[r²SCAN+rVV10 with HSE06 band edges] PdGeS3 (space group #12), S vacancy, site 4i at 0.42 0 0.71: (0/-1) CTL above the VBM = 1.73 eV, (0/-1) CTL below the CBM = 0.49 eV, (-1/-2) CTL above the VBM = 2.09 eV, (-1/-2) CTL below the CBM = 0.13 eV